Relaxed structures from a DFT study of Hf on Zn's site near the interface of amorphous HfO2 on amorphous InGaZn4O7

They can include metastable forms and reference structures, such as a clean host or a free molecule. Learned potentials proposed many of the starting structures, and made any amorphous part.

A periodic cell (Ga11Hf41In11O157Zn43, charge +1, net moment 1 μB), relaxed in HSE06:
263
Lattice="11 0 0 0 11 0 0 0 26.5684" pbc="T T T"
O 4.368 8.599 0.091
O 10.896 7.112 0.543
O 2.913 6.474 0.635
In 1.495 2.522 0.832
O 6.735 8.97 0.921
O 9.693 9.504 0.874
Zn 7.315 7.112 1.119
Zn 0.136 10.8 1.065
O 6.149 5.55 1.295
Zn 5.894 1.785 1.426
Zn 2.851 8.373 1.438
O 1.857 9.978 1.419
O 1.286 4.472 1.451
O 5.147 10.975 1.502
In 7.961 10.5 1.58
O 10.877 1.592 1.994
Zn 4.405 6.028 1.957
Zn 3.306 0.063 2.157
Zn 10.154 7.926 2.192
O 7.819 1.433 2.261
O 2.636 1.872 2.446
Zn 5.515 9.158 2.54
O 5.411 3.229 2.577
O 8.904 4.124 2.643
Ga 9.306 2.362 2.739
Zn 6.924 4.372 2.678
O 8.415 7.237 2.773
O 4.208 7.806 2.845
Zn 1.472 5.166 3.203
O 3.455 5.41 3.584
O 0.114 6.505 3.633
O 7.045 9.956 3.574
Zn 0.988 1.846 3.706
In 3.747 3.213 3.725
O 10.264 9.164 3.904
O 3.995 10.561 3.996
In 9.061 5.688 4.104
Zn 5.784 0.249 4.391
O 1.735 3.524 4.41
Zn 8.212 8.656 4.417
O 9.963 1.875 4.471
O 7.115 4.868 4.594
Ga 3.608 7.029 4.589
O 2.19 8.347 4.558
Zn 10.145 10.941 4.702
Ga 0.408 7.943 4.757
O 5.02 2.076 5.033
O 1.287 0.299 5.079
Ga 2.742 10.018 5.16
Zn 6.389 3.359 5.468
O 5.072 7.385 5.64
O 8.309 7.175 5.656
O 10.079 4.946 5.84
Zn 1.073 4.66 5.897
Zn 6.548 6.146 6.04
Zn 9.587 3.049 6.08
O 8.92 10.412 6.104
O 2.412 6.076 6.218
O 6.021 10.857 6.378
Ga 1.214 1.323 6.646
O 0.117 7.921 6.566
O 7.787 2.406 6.727
Zn 5.393 8.979 6.681
Zn 4.689 1.323 6.777
Ga 7.702 0.5 6.927
O 0.478 2.963 6.911
O 5.415 4.516 6.876
O 3.293 9.467 6.874
In 9.513 6.534 7.301
Zn 10.2 9.549 7.328
O 2.876 1.096 7.409
Zn 3.739 5.271 7.42
Zn 2.018 7.655 7.517
O 0.186 0.236 7.727
O 7.729 5.466 7.975
O 6.39 8.316 8.275
In 6.642 3.619 8.385
O 5.256 2.013 8.535
Ga 2.684 10.431 8.468
O 7.723 0.247 8.747
Zn 0.662 3.874 8.696
O 9.42 8.375 8.726
O 10.748 5.591 8.758
O 3.519 6.866 8.786
O 2.641 4.098 8.857
O 1.528 9.036 8.899
Zn 3.35 2.316 9.228
Zn 4.676 8.327 9.323
Ga 0.292 0.9 9.448
Zn 5.791 0.481 9.575
In 6.81 6.4 9.55
O 4.234 10.216 9.591
In 7.723 9.312 9.744
O 10.716 2.57 9.796
O 2.093 0.747 9.854
O 5.386 4.883 10.02
In 10.922 8.903 10.24
Zn 8.26 1.363 10.413
O 7.404 3.126 10.404
In 3.341 5.478 10.35
O 10.181 10.853 10.41
Ga 10.313 5.91 10.485
O 6.12 7.955 10.741
O 8.461 6.11 10.917
O 4.086 2.044 11.131
O 6.937 10.964 11.11
O 0.494 7.155 11.171
Zn 5.607 3.332 11.326
O 8.927 8.85 11.464
In 3.405 10.957 11.518
Zn 10.746 2.614 11.739
Zn 8.443 4.252 11.653
O 10.449 4.553 11.742
O 2.317 4.611 12.006
O 3.766 6.856 12.042
O 1.708 9.81 12.061
Zn 2.123 7.928 12.158
Zn 9.31 10.631 12.177
O 9.078 1.623 12.308
Zn 2.724 2.709 12.353
Ga 5.271 7.876 12.374
Zn 8.348 7.376 12.545
O 4.758 9.616 12.573
O 1.029 1.872 12.952
Zn 0.679 5.382 13.049
Zn 6.356 10.793 12.961
O 5.207 4.002 13.133
Zn 3.621 5.179 13.409
O 6.553 7.084 13.436
O 3.772 0.719 13.616
O 8.243 4.123 13.602
Zn 1.086 10.951 13.639
O 6.582 1.606 13.837
O 1.45 7.085 13.801
O 10.161 10.05 13.81
Ga 8.31 2.282 13.9
Zn 6.511 5.066 14.003
O 9.635 6.836 14.003
O 7.26 9.664 14.308
O 2.978 3.114 14.366
Zn 3.85 9.96 14.418
Hf 10.98 8.285 14.532
O 10.968 4.299 14.645
Hf 4.824 2.211 14.69
O 1.856 9.385 14.923
Hf 1.154 2.682 14.967
O 4.451 8.2 14.988
O 9.373 1.553 15.237
O 3.204 5.628 15.21
Hf 9.311 5.255 15.382
Hf 8.758 10.375 15.421
O 1.136 0.805 15.527
Hf 6.562 7.89 15.528
O 7.335 5.928 15.559
Hf 2.635 7.483 15.727
O 5.171 3.878 15.995
O 4.781 1.018 16.249
O 0.588 7.365 16.218
O 8.512 8.388 16.163
O 8.215 3.778 16.251
O 10.532 9.633 16.281
O 7.568 0.497 16.56
O 1.785 3.348 16.79
Hf 3.408 4.612 16.946
O 5.925 9.258 16.976
Hf 1.392 10.387 16.986
O 5.666 6.727 17.06
O 2.893 9.023 17.237
Hf 8.706 2.106 17.302
O 9.653 5.966 17.258
Hf 6.601 4.803 17.37
O 3.092 6.523 17.584
Hf 10.122 7.945 17.584
Hf 5.857 0.213 17.695
O 10.194 0.901 18.137
Hf 4.591 8.109 18.081
O 1.98 0.846 18.151
O 10.156 3.466 18.201
O 7.236 3.001 18.382
O 4.8 4.401 18.452
Hf 0.886 2.41 18.558
O 0.329 9.401 18.613
O 7.588 5.893 18.881
O 8.741 8.711 18.918
O 7.532 0.464 18.988
O 4.762 10.002 18.971
O 2.223 3.979 19.206
O 5.105 1.599 19.266
Hf 9.424 5.115 19.29
O 0.256 6.845 19.308
Hf 9.323 10.662 19.607
O 5.537 7.522 19.807
Hf 4.142 3.323 20.064
Hf 1.628 5.63 20.333
Hf 7.596 7.707 20.273
Hf 7.153 2.068 20.378
Hf 1.061 8.81 20.386
O 0.564 2.043 20.521
O 8.562 3.702 20.502
Hf 4.323 0.052 20.567
O 2.654 7.496 20.62
O 2.37 10.338 20.597
O 8.973 1.202 20.832
O 10.841 4.698 20.815
O 8.943 6.473 20.972
O 10.84 10.362 21.048
O 3.262 1.744 21.127
O 5.818 3.499 21.115
O 3.437 4.951 21.272
O 8.297 9.563 21.267
O 6.126 0.555 21.432
Hf 9.976 2.784 21.637
Hf 4.627 7.414 21.667
Hf 1.538 0.774 21.862
O 4.671 9.482 21.87
O 10.96 7.973 22.034
O 6.66 8.003 22.133
O 1.314 5.883 22.404
O 5.674 5.915 22.613
Hf 10.053 5.982 22.617
O 7.739 2.527 22.67
Hf 6.559 10.051 22.692
O 1.586 3.164 22.902
Hf 9.871 9.841 22.854
O 10.784 1.163 22.955
Hf 6.468 4.1 23
O 1.532 9.724 23.016
Hf 2.836 4.561 23.206
O 10.193 3.995 23.262
O 3.523 7.357 23.365
O 8.161 5.488 23.452
Hf 1.503 7.705 23.477
O 4.557 3.472 23.635
O 8.256 10.85 23.567
O 8.871 8.163 23.701
O 2.378 0.954 23.763
Hf 7.038 7.106 24.091
O 5.696 0.605 24.222
Hf 0.454 2.455 24.532
O 10.914 6.729 24.503
O 6.066 8.923 24.48
Hf 7.697 1.481 24.647
O 2.396 5.69 24.842
O 10.713 9.684 24.753
Hf 4.046 1.851 24.862
O 7.136 3.564 24.985
Zn 9.071 4.101 24.977
Hf 1.81 10.427 25.011
O 9.484 2.079 25.122
O 5.548 6.103 25.218
O 2.085 8.409 25.29
O 2.354 2.94 25.515
Hf 3.858 7.146 25.463
Hf 9.806 8.113 25.669
O 3.636 0.015 25.762
O 10.935 4.103 25.76
O 8.126 7.056 25.889
O 0.8 0.902 26.03
Hf 5.534 10.17 26.084
O 7.257 0.37 26.302
Zn 5.866 4.393 26.28
O 5.059 2.595 26.38
Hf 1.05 5.647 26.414

A periodic cell (Ga22Hf81In22O314Zn87, charge +2), relaxed in HSE06:
526
Lattice="11 11 0 -11 11 0 0 0 26.5684" pbc="T T T"
O -6.628 8.617 0.094
O 4.371 8.595 0.125
O -0.082 7.114 0.531
O 2.914 6.47 0.647
O 2.934 17.491 0.636
O -0.078 18.117 0.559
In 1.474 2.503 0.845
In 1.518 13.513 0.831
O -4.242 8.97 0.897
O 6.748 8.967 0.929
O -1.291 9.509 0.864
O -1.301 20.496 0.887
Zn 0.171 10.791 1.038
Zn -3.671 7.107 1.099
Zn -3.678 18.104 1.122
Zn 0.147 21.785 1.062
O -4.841 5.548 1.307
O -4.848 16.543 1.319
Zn -8.146 8.38 1.415
Zn 2.842 8.373 1.437
Zn -5.107 12.784 1.408
Zn 5.901 12.789 1.427
O 1.324 15.471 1.449
O 1.271 4.46 1.465
O -9.147 9.971 1.492
O -5.857 10.974 1.497
O 5.157 10.975 1.532
O 1.837 9.958 1.568
In -3.025 10.507 1.557
In 7.97 10.505 1.573
Zn 4.411 17.036 1.947
O -0.127 1.576 2.018
Zn 4.405 6.037 1.962
O -0.108 12.597 1.996
Zn -0.827 7.935 2.17
Zn -7.687 11.068 2.17
Zn 3.316 11.057 2.184
Zn -0.841 18.925 2.196
O -3.167 12.429 2.269
O 7.822 12.425 2.292
Zn -5.47 9.166 2.492
Zn 5.528 9.153 2.531
O -8.369 12.874 2.469
O 2.646 12.874 2.461
O -5.577 14.206 2.602
O 5.425 14.224 2.604
O -2.089 4.116 2.662
Zn -4.067 4.376 2.678
Ga -1.681 13.358 2.74
O -2.098 15.118 2.686
Zn -4.077 15.365 2.701
Ga -1.69 2.354 2.754
O -2.564 7.238 2.764
O -6.773 7.82 2.846
O -2.576 18.23 2.794
O 4.221 7.811 2.868
Zn 1.484 5.169 3.205
Zn 1.481 16.167 3.201
O 3.462 5.422 3.613
O 0.127 6.509 3.645
O 7.058 9.947 3.581
O -3.953 9.958 3.566
O 3.463 16.428 3.597
Zn 0.994 1.853 3.718
Zn 0.997 12.844 3.708
In -7.249 14.212 3.731
In 3.749 14.22 3.726
O 0.12 17.491 3.667
O -0.738 9.169 3.913
O -0.732 20.155 3.928
O -7.002 10.581 4.018
O 3.999 10.567 4.026
In -1.93 5.693 4.098
In -1.947 16.689 4.132
O 1.745 3.53 4.432
Zn -2.786 8.647 4.38
Zn 8.216 8.646 4.421
Zn -5.208 11.242 4.397
Zn 5.794 11.231 4.391
O 1.741 14.527 4.425
O -1.027 1.874 4.491
O -1.028 12.876 4.483
O -3.878 4.874 4.601
Ga 3.638 7.055 4.59
O 2.198 8.34 4.612
O -3.899 15.875 4.627
Ga 3.638 18.065 4.561
O 2.198 19.351 4.592
Zn -0.861 10.94 4.717
Zn 10.155 10.937 4.713
Ga 0.407 7.952 4.763
Ga 0.414 18.936 4.779
O 5.022 13.071 5.033
O -9.705 11.307 5.097
O 1.288 11.303 5.099
O -5.98 13.088 5.059
Ga -8.252 10.03 5.176
Ga 2.744 10.025 5.18
Zn 6.379 14.361 5.449
Zn -4.623 14.37 5.508
O -2.697 7.185 5.644
O -5.934 7.392 5.668
O 5.064 7.393 5.694
O -2.709 18.18 5.688
O -0.928 4.95 5.837
Zn 1.07 4.671 5.915
Zn 1.054 15.671 5.906
O -0.947 15.953 5.875
Zn -4.452 6.148 6.039
Zn -1.411 3.057 6.082
O -2.074 10.437 6.133
O 8.933 10.437 6.123
Zn -1.422 14.049 6.089
Zn -4.465 17.15 6.078
O 2.391 6.066 6.304
O 2.376 17.079 6.258
O -4.971 10.868 6.389
O 6.032 10.851 6.382
O 0.091 7.929 6.568
O 0.099 18.926 6.583
Ga 1.221 1.336 6.657
Zn -5.605 8.991 6.704
Ga 1.199 12.337 6.656
O 7.786 13.424 6.723
Zn 5.377 8.985 6.753
Zn -6.307 12.325 6.795
Zn 4.683 12.302 6.762
O -3.217 13.425 6.757
O 0.481 2.972 6.925
O -7.691 9.497 6.89
O 3.32 9.507 6.891
Ga 7.701 11.515 6.935
O 0.469 13.978 6.924
O -5.597 15.529 6.921
O 5.392 15.518 6.857
Ga -3.295 11.515 6.956
In -1.504 6.555 7.288
In -1.515 17.553 7.34
Zn -0.797 9.56 7.364
O -8.12 12.123 7.431
O 2.868 12.126 7.412
Zn 3.73 16.29 7.418
Zn -0.803 20.561 7.353
Zn 3.732 5.29 7.503
Zn 2.009 18.654 7.534
Zn 1.991 7.634 7.561
O 0.21 0.238 7.736
O 0.147 11.277 7.735
O -3.317 5.504 7.945
O -3.316 16.513 8.052
O -4.614 8.34 8.303
O 6.367 8.337 8.363
In 6.62 14.646 8.368
In -4.384 14.66 8.448
Ga -8.317 10.447 8.484
Ga 2.678 10.446 8.472
O -5.741 13.031 8.545
O 5.27 13.023 8.488
Zn 0.675 3.886 8.714
O -0.283 5.578 8.71
O 7.728 11.263 8.743
Zn 0.651 14.887 8.713
O -1.587 19.385 8.744
O -1.579 8.388 8.758
O -3.289 11.26 8.768
O 2.63 15.128 8.844
O -0.287 16.588 8.777
O 3.535 17.88 8.806
O 2.644 4.126 8.93
O 3.519 6.887 8.865
O 1.489 9.067 8.85
O 1.531 20.042 8.894
Zn 3.336 13.337 9.19
Zn -7.644 13.338 9.257
Zn -6.332 8.353 9.367
Ga 0.302 0.908 9.455
In -4.216 6.448 9.535
Zn 4.662 8.346 9.46
Ga 0.268 11.921 9.461
O -6.774 10.236 9.609
O 4.219 10.243 9.597
Zn -5.221 11.51 9.607
Zn 5.763 11.534 9.603
In -4.22 17.448 9.653
O -0.282 2.574 9.79
In -3.256 9.34 9.79
In 7.718 9.34 9.78
O 2.068 11.754 9.837
O -0.273 13.595 9.835
O -8.903 11.758 9.871
O 5.391 15.902 9.995
O -5.617 15.893 10.062
In -0.039 8.954 10.297
In -0.056 19.913 10.265
Ga -0.707 5.94 10.432
O -0.861 10.887 10.423
O 10.172 10.852 10.377
Zn 8.278 12.371 10.388
O -3.607 14.117 10.437
O 7.399 14.132 10.352
In 3.342 16.474 10.356
In 3.339 5.519 10.456
Zn -2.735 12.339 10.477
Ga -0.695 16.913 10.512
O -2.558 6.128 10.849
O -4.883 7.985 10.77
O 6.08 7.983 10.866
O -2.538 17.118 10.95
O 4.095 13.08 11.016
O 0.524 7.136 11.078
O -4.086 10.965 11.112
O 6.941 10.985 11.081
O -6.904 13.062 11.136
O 0.509 18.146 11.154
Zn 5.603 14.323 11.29
Zn -5.402 14.351 11.395
O -2.049 8.875 11.497
In 3.358 10.968 11.514
O -2.06 19.867 11.471
Zn -2.56 4.271 11.599
In -7.612 10.957 11.56
Zn -0.243 2.649 11.743
O -0.567 4.57 11.675
Zn -2.552 15.254 11.667
Zn -0.229 13.606 11.788
O -0.547 15.55 11.763
O 1.624 9.812 11.941
O -9.345 9.786 12.005
O 2.343 15.565 12.002
O 3.769 17.874 12.016
O 2.304 4.644 12.066
O 3.737 6.916 12.09
Zn 2.072 7.958 12.167
Zn 9.387 10.654 12.179
Zn 2.129 18.931 12.169
Zn 2.708 2.727 12.343
Zn -1.568 10.607 12.284
O -1.918 12.597 12.34
O 9.087 12.627 12.261
Ga -5.752 7.927 12.418
Zn 2.788 13.643 12.425
Zn -2.666 7.373 12.523
Ga 5.195 7.952 12.577
O -6.243 9.672 12.611
O 4.746 9.74 12.597
Zn -2.667 18.421 12.577
O 1.021 1.87 12.937
Zn 6.396 10.792 12.927
Zn 0.546 5.485 13.043
Zn -4.593 10.772 12.975
O 1.04 12.844 12.996
O 5.192 14.964 13.105
Zn 0.692 16.354 13.076
O -5.843 15.042 13.182
O -4.468 7.061 13.41
O 6.586 7.066 13.447
O 3.757 11.947 13.42
Zn 3.622 16.173 13.382
O -2.8 4.088 13.523
Zn 3.495 5.136 13.615
O -7.395 11.761 13.589
O -2.792 15.123 13.6
Zn 1.073 10.856 13.706
Zn -9.814 10.955 13.66
O -1.413 6.651 13.839
O 1.408 7.137 13.777
O -4.482 12.635 13.792
O 6.586 12.593 13.796
O 1.467 18.062 13.791
O -0.847 21.033 13.808
Zn -4.5 5.064 13.947
O -0.768 9.982 13.929
Ga -2.736 13.277 13.907
Ga 8.306 13.266 13.856
Zn -4.501 16.107 13.982
O -1.373 17.846 14.025
O 2.96 3.182 14.339
O -3.754 9.626 14.307
O 7.222 9.634 14.305
Zn -0.253 8.116 14.363
O 2.97 14.159 14.475
Hf 0.005 19.29 14.519
O -0.057 4.244 14.586
Zn -6.963 10.14 14.644
Zn 4.078 10.265 14.601
Hf 4.84 13.222 14.649
O 4.54 8.214 14.739
Hf -6.224 13.224 14.697
O -0.049 15.305 14.664
O -9.145 9.397 14.906
O 2.199 9.733 14.906
Hf 1.153 2.691 14.961
O -6.516 8.258 14.962
Hf 1.125 13.669 15.001
O 9.322 12.506 15.2
O -1.657 12.573 15.222
O 3.322 16.677 15.17
Hf -1.709 5.237 15.293
O 3.1 5.758 15.441
Hf 2.582 7.724 15.42
Hf 8.725 10.339 15.406
Hf -1.718 16.257 15.385
O -3.694 5.882 15.523
Hf -4.4 7.874 15.511
Hf -2.189 10.323 15.45
O -9.895 11.817 15.54
Hf 6.495 7.852 15.57
O 0.987 11.846 15.627
O -3.734 16.914 15.625
Hf 2.677 18.511 15.692
O 4.779 11.698 16.007
O -5.93 14.757 16.049
O 5.187 14.768 15.995
O -2.458 8.331 16.111
O -6.254 11.732 16.056
O -2.801 3.747 16.203
O 0.658 7.918 16.166
O -2.815 14.781 16.249
O 0.625 18.389 16.212
O -2.545 19.385 16.192
O -0.49 20.611 16.252
O 7.543 11.446 16.583
O -3.437 11.498 16.551
O -0.716 9.978 16.748
O 1.795 3.339 16.779
O 1.798 14.342 16.828
Hf 1.332 10.282 16.923
Hf 3.425 15.597 16.872
O 5.366 6.596 17.022
O -5.325 6.685 17.036
O -5.028 9.198 16.997
Hf -9.607 10.343 16.955
Hf 3.349 4.659 17.14
O -1.219 5.97 17.078
O 5.871 9.123 17.05
O 2.922 8.797 17.177
O -8.066 9.017 17.202
Hf 8.707 13.09 17.242
O -1.339 16.988 17.225
Hf -4.366 4.788 17.348
Hf -2.275 13.096 17.26
Hf -4.442 15.721 17.383
Hf -0.822 7.951 17.54
O 3.103 17.509 17.538
Hf -0.89 18.944 17.55
Hf -5.139 11.147 17.665
Hf 5.819 11.1 17.682
O -0.839 0.862 18.119
O -0.817 3.427 18.117
Hf -6.392 8.043 18.079
O 1.9 11.741 18.128
O -9.002 11.794 18.118
O -0.803 14.535 18.125
Hf 4.46 7.965 18.198
O 2.95 6.262 18.329
O -0.86 12.053 18.335
O -3.793 13.885 18.332
O 7.245 13.936 18.351
O 4.804 15.406 18.399
Hf 0.898 2.346 18.522
Hf 0.866 13.362 18.548
O -6.158 15.277 18.506
O 0.345 20.375 18.573
O 0.487 9.255 18.706
O -3.304 5.859 18.771
O -3.426 16.819 18.803
O -2.213 8.671 18.932
O -2.231 19.669 18.94
O -6.22 9.934 18.959
O 4.679 9.947 18.983
O -3.518 11.335 19.013
O 7.458 11.341 19.024
O 2.271 3.833 19.182
Hf -1.444 5.111 19.195
O 0.144 6.639 19.171
O -5.915 12.522 19.244
O 5.073 12.568 19.181
O 2.219 14.955 19.252
Hf -1.574 16.098 19.251
O 0.259 17.826 19.315
Hf -1.693 10.628 19.595
Hf 9.306 10.637 19.585
O -5.426 7.439 19.793
O 5.585 7.479 19.857
Hf 4.163 14.354 20.027
Hf 1.782 5.707 20.069
Hf -6.867 14.24 20.099
Hf -3.357 7.663 20.254
Hf 7.605 7.729 20.317
Hf -3.865 12.997 20.332
Hf 7.182 13.056 20.336
Hf 1.618 16.593 20.344
Hf 1.049 19.749 20.344
O -2.381 3.674 20.449
O -2.449 14.643 20.415
O 0.6 1.963 20.487
Hf 1.138 8.956 20.529
O 0.533 13.116 20.547
O 2.697 7.6 20.641
O -8.625 10.266 20.567
O 2.384 10.49 20.644
Hf -6.666 10.973 20.559
Hf 4.339 11.09 20.555
O 2.654 18.455 20.602
O -0.07 4.641 20.754
O 8.98 12.177 20.799
O -0.209 15.722 20.846
O -2.034 6.408 20.936
O -2.087 12.143 20.878
O -2.105 17.437 20.979
O -0.165 21.304 21.028
O -0.178 10.437 21.063
O 3.306 12.823 21.106
O -5.173 14.418 21.136
O 5.858 14.498 21.072
O 3.482 4.968 21.193
O -7.721 12.653 21.166
O -2.693 9.523 21.28
O 8.294 9.549 21.279
O 3.479 15.97 21.271
O -4.88 11.515 21.447
O 6.123 11.583 21.439
Hf -0.975 2.763 21.567
Hf -1.114 13.764 21.647
Hf -6.35 7.351 21.651
Hf 4.643 7.439 21.693
Hf -9.456 11.689 21.841
O -6.301 9.418 21.854
O 4.67 9.503 21.876
Hf 1.562 11.93 21.87
O -0.085 7.995 22.045
O -0.034 18.937 22.034
O -4.316 7.946 22.117
O 6.659 8.029 22.181
O 1.346 5.947 22.307
O 1.332 16.85 22.42
Hf -0.835 5.894 22.475
O -5.319 5.883 22.649
O 5.705 5.914 22.625
Hf -0.931 16.961 22.598
Hf -4.404 9.994 22.673
Hf 6.528 10.083 22.722
O 7.761 13.503 22.663
O -3.193 13.566 22.69
Hf -1.143 20.826 22.842
O -0.195 1.147 22.923
O 1.649 3.233 22.934
Hf -1.129 9.877 22.856
O 1.642 14.123 22.922
O -9.442 9.716 23.009
O 1.547 9.688 22.951
O -0.192 12.175 23.007
Hf -4.541 15.088 22.991
Hf 6.508 15.075 22.972
Hf 2.862 4.663 23.132
O -0.764 3.946 23.213
Hf 2.881 15.552 23.204
O -0.775 14.971 23.274
O -2.785 5.487 23.426
O 3.519 7.295 23.365
O 3.533 18.336 23.353
Hf 1.475 7.69 23.475
O -2.751 10.894 23.548
O -2.812 16.477 23.48
Hf 1.519 18.692 23.466
O 8.258 10.839 23.575
O -6.454 14.504 23.637
O 4.592 14.452 23.633
O 2.506 11.91 23.713
O -2.119 19.151 23.712
O -2.208 8.29 23.78
O -8.672 11.981 23.772
Hf -3.925 7.082 24.088
Hf 7.046 7.101 24.101
O -5.314 11.63 24.25
O 5.703 11.587 24.237
Hf 0.489 2.457 24.494
O -0.107 6.726 24.465
O -4.962 8.905 24.467
O 6.05 8.915 24.508
O -0.058 17.718 24.513
Hf -3.315 12.494 24.646
Hf 7.733 12.492 24.644
Hf 0.419 13.5 24.554
O -0.237 9.672 24.735
O -0.281 20.672 24.741
O 2.379 5.7 24.84
Zn -1.905 4.136 24.911
Hf 1.831 10.437 24.931
Hf 4.067 12.847 24.87
Hf -6.979 12.883 24.855
O 2.44 16.67 24.852
Hf -9.197 10.429 25
O -3.895 14.566 24.981
O 7.153 14.564 24.968
Zn -1.953 15.13 24.967
O -1.489 2.081 25.1
O -5.43 6.118 25.247
O 5.551 6.119 25.242
O -1.535 13.106 25.167
O 2.13 8.441 25.266
O 2.094 19.405 25.282
Hf -7.115 7.162 25.448
Hf 3.852 7.152 25.471
O 2.351 13.923 25.512
O 2.34 2.919 25.568
Hf -1.191 8.11 25.642
O -0.066 4.103 25.736
O -7.376 11.021 25.747
Hf -1.172 19.099 25.662
O 3.632 11.019 25.797
O -0.076 15.131 25.783
O -2.84 6.998 25.893
O -2.856 18.048 25.904
O 0.791 0.877 26.044
Hf -5.471 10.187 26.048
O 0.821 11.889 26.011
Hf 5.531 10.169 26.097
O -3.753 11.385 26.31
O 7.253 11.385 26.314
Zn -5.154 15.401 26.278
Zn 5.887 15.401 26.263
Hf 1.043 5.623 26.41
O -5.968 13.611 26.393
O 5.072 13.61 26.397
Hf 1.074 16.656 26.409
